Calculated properties

bilayer of BiTeCl (Te-Bi-Cl from the bottom) midway between AbC AbC and AbC BcA stacking, stacking sequence read from the bottom up, capital letters denote anions; rev-vdW-DF2 (remark: not checked against measurements; sensitive to the choice of valence shells); total energy referenced to the AbC AbC stacking order 24.62 meV per unit cell; vertical separation between the closest atomic planes of neighboring layers 3.156 Å
Zr on a Hf site at the (110) twin boundary of monoclinic HfO$_{2}$, charge state 0, one solute atom per 1.15 nm²; GGA-PBEsol (remark: not checked against measurements; the cut leaves faces that lie above the crystal's plain ones); ΔW$_{sep}$ per solute atom (Rice-Wang), solute at the most stable site of either fracture surface, negative for embrittlement -0.13 eV
stack of two α-In$_{2}$Se$_{3}$-type In$_{2}$S$_{3}$ quintuple layers in the AbBcA BaCcB configuration with their tetrahedrally coordinated sides at the outer surfaces, 2 GPa out-of-plane compression, bottom-to-top site notation, anions capitalized; LDA (remark: not checked against measurements; a layer's own planes slip at some shifts, so it may keep its form only by symmetry); vertical separation between the closest atomic planes of neighboring layers 2.519 Å; ΔV (top vacuum − bottom vacuum) 30.6 mV; interlayer C-mode frequency (rigid-layer approximation) 22.9 1/cm; interlayer breathing mode frequency in the rigid-layer approximation 38.8 1/cm; interlayer electrostatic potential difference (top minus bottom, averaged over each layer's atoms) 29.8 mV
rhombohedral Bi2Te3 (R-3m), Ti on Bi's site, in the growth that favours it most, with chemical potentials relative to the elements of -1.61 eV for Ti and 0 eV for Bi; r2SCAN+rVV10 with HSE06 band edges (remark: not checked against measurements); formation energy E$_{f}$ of the defect with charge +1 for a Fermi level at the top of the valence band 0.11 eV; formation energy E$_{f}$ of the defect with charge 0 for a Fermi level at the top of the valence band 0.63 eV; formation energy E$_{f}$ of the defect with charge -1 for a Fermi level at the top of the valence band 1.58 eV; formation energy (E$_{F}$ = E$_{g}$/2) 0.53 eV
amorphous In-Ga-Zn oxide (In:Ga:Zn = 5:1:6), O atom (bonded to 1 In, 1 Ga and 2 Zn; 3.52 Å from the defect) at interstitial H (charge -1; as a hydroxyl; nearest metals In at 2.7 Å, Zn at 2.7 Å, Ga at 2.8 Å, Zn at 2.8 Å and Zn at 3.3 Å); LAK on r2SCAN geometries (remark: such values missed their lab check; a learned potential made the glass; it may ionize in a larger cell; metals trap two of the electrons, and in HSE06 such forms are almost never as stable as charge +1); ¹⁷O C_Q -1.96 MHz
Al(N(CH3)2)2Cp adsorbed on Al-terminated Ni2Al3(10-11); rev-vdW-DF2 (remark: this method missed its lab check; an adsorbate's ring lies on the surface, and has nearly left its metal); formation energy referenced to the free CpAl(N(CH$_{3}$)$_{2}$)2 molecule -3.37 eV; ΔE$_{f}$ [Al(s), CH$_{4}$(g), NH$_{3}$(g), H$_{2}$(g) reference] 5.86 eV
HfB$_{2}$ (P6/mmm), Ir dissolved, chemical potentials bounded by the elemental phases or spontaneous vacancy formation, competing compounds not considered; PBEsol on r2SCAN geometries (remark: the same calculation in r2SCAN missed its lab check; may not be converged with the cell's size; this route is in doubt); Hf-rich equilibrium activation enthalpy of diffusion via V_Hf, with its most stable site as the zero of energy 11.89 eV; Q (V_Hf mechanism, equilibrium, B-rich, from the most stable site) 6.48 eV
Ba$_{4}$Ti$_{3}$O$_{10}$ (Ruddlesden-Popper), strained film, (001) orientation, +2% biaxial strain, space group Fmm2, axes per the ideal Ruddlesden–Popper cell, a ≤ b; GGA-PBEsol (remark: the same calculation in PBEsol on the r2SCAN+rVV10 structure missed its lab check); optical dielectric constant ε$_{opt}$ (E ∥ a) 5.27; relative permittivity at optical frequencies for E ∥ b 5.27; optical dielectric constant along the c axis 5.53
free monolayer of h-BN, one impact of a neutral 25 eV Ar atom, incident along the normal, on a line that passes 0.71 Å from B at the top and 0.73 Å from N at the top, slab at 0 K, depths below the host's highest atom, negative above it; r2SCAN molecular dynamics (remark: one trajectory, not a mean); distance of the incident particle from the nearest target atom 81.5 fs into the simulation 2.89 Å; distance of the incident particle from the nearest target atom 110.1 fs into the simulation 3.11 Å
Si(100)-(2×1), with one H on each dimer atom, band of the symmetric C-H stretch of CH3 bonded to C (6 modes per cell) at the reacting site after the step Si-H* + Mo(NtBu)2(NMe2)2 → Si-Mo(NtBu)2(NMe2)* + HNMe2, 1.2 nm² cell; r2SCAN+rVV10 (remark: not checked against measurements; the product may have lower forms); out-of-plane IR intensity per cell 36 km/mol
ML MoS$_{2}$:F (F in place of S, 2.9 per nm²), recoil ejection of MoF from the surface, collective outward-normal kick to MoF including bridging ligands, 3 Mo-S, 2 Mo-F and 1 F-Mo surface bonds, Mo 1.51 Å below the highest atom, 1.40 nm² cell, 0 K; HSE06 on r2SCAN geometries (remark: not checked against measurements); unrelaxed binding energy of MoF (cost of removal as a neutral unit, all atoms fixed) 7.78 eV
ZnO (P6$_{3}$mc), wurtzite phase, under uniaxial tensile stress in the [10$\bar{1}$1] direction; r²SCAN; true stress at 1% tensile strain 1.12 GPa; true stress at 2.5% tensile strain 2.83 GPa; true stress at 5% tensile strain 5.81 GPa; true stress at 7.5% tensile strain 9.05 GPa; true stress at 10% tensile strain 12.4 GPa; true stress at 12.5% tensile strain 15.7 GPa
otherwise adsorbate-free Ge(111)-2×2 with adatoms, reaction Cl* + H* → HCl(g) (recombinative desorption) at an adatom and the nearest rest atom (Ge-Cl and Sn-H), periodic surface cell, 1.66 nm²; r2SCAN+rVV10; transition-state interatomic distance of the Cl–H bond made in the reaction 1.62 Å; transition-state interatomic distance of the Sn–H bond broken in the reaction 1.96 Å; transition-state interatomic distance of the Ge–Cl bond broken in the reaction 2.65 Å; lower bound on the size of the imaginary frequency along the reaction coordinate at the TS 502 1/cm
Ru(chd)(CO)* → Ru(CO)* + chd* on Ru(0001), chd: 1,3-cyclohexadiene; harmonic transition-state theory on r2SCAN+rVV10//rev-vdW-DF2 (remark: the same calculation in rev-vdW-DF2 missed its lab check on barriers; an adsorbate's ring lies on the surface, and has nearly left its metal; close to its periodic image, so may depend on the cell's size; DFT didn't follow the whole path); log10 of the forward rate coefficient in s⁻¹ at 200 °C 3.9; log10 of the forward rate coefficient in s⁻¹ at 300 °C 5.5; log10 of the forward rate coefficient in s⁻¹ at 400 °C 6.6
4H-SiC, complex formed by vanadium substituting for Si and S substituting for C, 4H polytype, charge +2, spin 1/2, on the quasi-cubic site of C and the quasi-cubic site of Si, about Cs symmetry, nucleus: V with 4 C at 1.88 to 2.33 Å, 1 S at 2.38 Å and 1 Si at 2.61 Å, part of the defect and with the most spin; DD-PBE0 on HSE06 geometries (remark: not checked against measurements); quadrupole coupling constant e²qQ/h for ⁵¹V 6.82 MHz
RuAl (Pm$\bar{3}$m), randomly distributed P_Al substitutional defects, c = 11.8/100 per lattice site, or 24% relative to Al sites only, static ions, directional average; PBEsol + Kubo-Greenwood; residual resistivity ρ$_{0}$ 20.2 μΩ-cm; residual resistivity per unit defect concentration 1.7 μΩ cm per % of sites